Simulation summary

formula; space group; method; ΔEf [eV/atom]
F6SrTi; R-3, No. 148; DFT (r2SCAN); -3.92